Task: estimate the HISS result for the (001) surface of Sr2SiO4 in Fddd (9.7 Å film).
Answer: computed minimum direct band gap 5.758 eV

Task: estimate the r2SCAN meta-GGA result for N_O (site 1 of 2) in Cr1 F1 O4 P1 in No. 15 (1/16 substitution).
Answer: a 6.787 Å, length of lattice vector b 7.546 Å, unit cell dimension c 7.170 Å, average distance from the impurity site to its closest neighbour 1.654 Å and relative change in volume per atom -0.552 %

Task: estimate the r2SCAN meta-GGA result for Va_As^0 in As1 In4 N2 P1 in No. 111 (32-atom simulation cell).
Answer: mean outward relaxation of the nearest neighbours around the defect -0.322 Å and maximum change in position of a host atom 0.473 Å

Task: estimate the r2SCAN meta-GGA result for a (100) thin film of Ag2 Cu1 Mg1 (thickness ≈ 10 Å, indexed as {110} in the underlying tetragonal cell).
Answer: DOS near E_F (about ±0.2 eV) 0.330 states/eV per atom

Task: estimate the vdW-DF3-opt1 result for Al_B in B1 P1 Si2 in No. 122 (1/10 substitution) (remark: doubtful: it includes the strain energy of another functional's geometry).
Answer: substitution energy E_sub 1.72 eV

Q: What does EAM (force field) give for Fe6Pt5Ni in Immm?
A: The lowest zone-centre optic mode frequency (negative when imaginary) is 63.87 cm-1.

Q: What does rVV10 give for Hf2 Se4 Ta1 Te2 in No. 12?
A: The lowest zone-centre optic mode frequency (negative when imaginary) is 52.13 cm-1.

Task: estimate the DFT-LDA result for Ga_Ta^0 (3-fold site) in B2 Ga1 Ta5 in No. 69 (32-atom simulation cell, with respect to the elemental phases) (remark: doubtful: it includes the strain energy of another functional's geometry).
Answer: formation enthalpy 2.33 eV

Task: estimate the r2SCAN meta-GGA result for Cu4CoSnSiS7 in P1 (remark: not the ground state).
Answer: K_0 82 GPa

Q: What does DFT (PBEsol) give for ScGa in Cmcm?
A: The DOS near E_F (about ±0.2 eV) is 0.862 states/eV per atom and the mean magnitude of the group velocity on the Fermi surface is 3.119 10⁵ m/s.

Task: estimate the HSE06 hybrid DFT result for W_Ta^0 in Mo2 Ta1 W5 in No. 55 (32-atom simulation cell, with respect to the elemental phases) (remark: doubtful: it includes the strain energy of another functional's geometry).
Answer: formation enthalpy 0.52 eV

Q: What does r2SCAN meta-GGA give for La_Sr in Al1 O6 Sr2 Ti1 in No. 225 (1/8 substitution)?
A: The substitution energy E_sub is -3.76 eV.

Task: estimate the r2SCAN+SOC result for Si_Ge (site 3 of 3) in Al1 Ge4 Pt3 Y2 in No. 115 (1/16 substitution) (remark: doubtful: it includes the strain energy of another functional's geometry).
Answer: substitution energy E_sub -0.44 eV

Task: estimate the SevenNet-0 (machine-learned potential) result for a (100)-oriented ordered Mg0.2Hg0.4Zn0.4Te surface in No. 44 (6.7 Å thick film).
Answer: surface energy γ 0.20 J/m2

Task: estimate the HSE12s result for Cs2 F5 Hg1 in No. 123.
Answer: DOS near E_F (about ±0.4 eV) 0.361 states/eV per atom

Task: estimate the BEEF-vdW result for Mo3 Ta2 V1 in No. 123 (remark: doubtful: it includes the strain energy of another functional's geometry).
Answer: E_form -0.14 eV atom⁻¹